Calculated properties

compound, space group, method, result
tetragonal Au2Si2U, P4/nmm, r2SCAN, nearest neighbours (Au–Si) 2.42 Å; nearest neighbours (U–Si) 3.24 Å
SbP2O7, P21, r2SCAN, net magnetic moment 0.00 μB/atom
monoclinic Ca5MnP4, Cm, r²SCAN shifted to the HSE06 gap, refractive index at 589 nm (at 15° from c) 3.11; refractive index at 589 nm (at 13° from a) 3.16; refractive index at 589 nm (along b) 3.24
trigonal BaNpO6Pd, P-31c, r2SCAN, volume 16.2 Å³/atom